HSE06 on r2SCAN+rVV10 geometries gives a freestanding (-101)-oriented monoclinic HfO2 (P21/c) thin film with a thickness of 8 cation layers (1 × (O → 2 F) per face per cell, cell area 35 Å²) (remark: this method missed its lab check; the k-mesh can miss a band edge) a bulk-referenced ionization potential (average of the two surfaces) of 9.53 eV. HSE06 on r2SCAN+rVV10 geometries predicts that a free-standing (010) film of 6 cation layers cut from monoclinic (P21/c) ZrO2 (2×1 cell, bare) (remark: this method missed its lab check; the k-mesh can miss a band edge) has a bulk-referenced ionization potential (average of the two surfaces) of 8.82 eV. one-shot HSE06 on r2SCAN+rVV10 orbitals and geometries gives a freestanding (-111)-oriented monoclinic Hf0.5Zr0.5O2 (P21/c) thin film with a thickness of 2 cation layers (Hf and Zr ordered in alternating planes, 4 × (O → 2 F) per face per 44 Å² surface cell) (remark: not checked against measurements; it may have no barrier to the lower form; only metastable; the k-mesh can miss a band edge) a surface ionization potential on the side where the vacuum level lies higher of 10.93 eV, a lower of the two faces' vacuum levels minus the valence band edge energy of 10.38 eV, an electron affinity (E_vac − EC), higher-E_vac face of 4.61 eV, a depth of the conduction band minimum below the lower of the two surface vacuum levels of 4.06 eV and a computed band gap (counting any surface states) of 6.32 eV.